DFT results

formula, space group, case, theory, remark, result
WTaSe3Te, "Imm2, orthorhombic", "point defect Se_Te[0], 24-atom simulation cell, with respect to the elemental phases", SG4, doubtful: it includes the strain energy of another functional's geometry, E_f -0.61 eV
SnZr2Hf2S10, "P-1, triclinic", -, r²SCAN+D3(BJ), -, unit cell dimension a 3.648 Å; b-axis length 5.889 Å; unit cell dimension c 15.98 Å
TaBaO3, "Pm-3m, cubic", -, DFT-HSE06, -, Poisson's ratio (Voigt–Reuss–Hill average) 0.287; longitudinal wave velocity of the polycrystalline aggregate 6.069 km/s; vt (polycrystal) 3.317 km/s; θD from elastic constants 461.4 K
RuSr3C4(010) surface, "C2/m, monoclinic", 3.7 Å thick layer, DFT-HSE06, -, calculated electronic band gap 0.67 eV
PbK2SSe(010) surface, "P21/m, monoclinic", 6.5 Å thick layer, DFT-HSE06, -, ionization potential (IP) 4.21 eV
Ag2ClI, I-42d, -, optPBE-vdW, -, orientationally averaged effective hole mass (harmonic average) 0.620 m₀
Al4CuAg2(110) surface, "Imm2, orthorhombic", 11.3 Å thick layer, DFT-r2SCAN, -, calculated electronic band gap 0.00 eV
Nb2Hf4C3N3, "P2/m, monoclinic", "point defect V_Nb[0] (next to 4 C and 2 N), 24-atom simulation cell", rev-vdW-DF2, -, density of electronic states g(E) within roughly 0.4 eV on either side of the Fermi level 0.215 states/eV per atom
Nb2Ta6Ti(11-20) surface, "P-3m1, trigonal", 9.2 Å thick layer, HSEsol, doubtful, density of electronic states g(E) within roughly 0.2 eV on either side of the Fermi level 0.996 states/eV per atom
Ru3PuC, "Pm-3m, cubic", "point defect Hf_Pu, 14.3% Hf substitution", vdW-DF2, -, density of electronic states g(E) within roughly 0.4 eV on either side of the Fermi level 1.135 states/eV per atom; spin polarization P close to the Fermi level 62.40 %; net magnetic moment of the simulation cell (spin only) 23.79 μB; maximum local spin moment 4.397 μB
CoNbP, "Pnma, orthorhombic", -, HSEsol, -, calculated electronic band gap 0.00 eV
TbNaS2(11-20) surface, "R-3m, rhombohedral", 4.0 Å thick layer, HISS, -, E_vac − E_CBM 2.05 eV
ordered Ga0.4Al0.6P0.2As0.8, "Imm2, orthorhombic", -, DFT-r2SCAN, -, calculated electronic band gap 1.71 eV
SnPtS3Se, Cm, -, HSE06+D3(BJ), -, calculated electronic band gap 1.82 eV
InLa8Mg2(001) surface, "C2/m, monoclinic", 15.2 Å thick layer, DFT-PBEsol, -, surface energy 0.95 J/m2
ordered In0.6Ga0.4As0.8Sb0.2, "Cm, monoclinic", -, DFT-r2SCAN, -, unit cell dimension a 7.360 Å; b-axis length 4.272 Å; unit cell dimension c 17.65 Å; mass per unit volume 5.469 g/cm3; mean nearest-neighbor separation 2.565 Å; average distance from As to its 4 nearest neighbors 2.581 Å